Simulation summary

crystal & symmetry & system & method & remark & result \\
\hline
Mg4TeS3 & Cm & - & DFT (r2SCAN) & doubtful & directionally averaged hole effective mass (harmonic mean) 0.636 m₀ \\
CdAlGaSe3Te & P1 & biaxially strained by +1.5% in the (100) plane & DFT (LDA) & - & calculated minimum direct energy gap 1.472 eV \\
LaPtSb & P3m1 & - & DFT (PBEsol) & - & formation enthalpy -1.2 eV/atom \\
SrGeTeO6 & P312 & - & DFT (r2SCAN) & without LO-TO splitting & ω_max(Γ) 715 cm⁻¹ \\
Ba3SnTe4 & Pm-3m & - & DFT (LDA) & - & G_Hill 18.21 GPa; Hill Young's modulus E_H 46.97 GPa; maximum zone-centre vibrational frequency of the computational cell 124.9 cm⁻¹; polycrystalline Poisson's ratio ν (Hill average) 0.290; polycrystalline longitudinal elastic wave velocity v_l 3.311 km s⁻¹; polycrystalline shear wave velocity 1.802 km s⁻¹ \\
MoPd6Al & P4/mmm & - & DFT (PBEsol) & - & bulk modulus 212 GPa \\
V2CGe & R-3m & - & SevenNet-0 (machine-learned potential) & - & volume 12 Å³ per atom \\
IrBr3 & C2/m & - & r2SCAN+rVV10 & - & calculated band gap 1.7 eV \\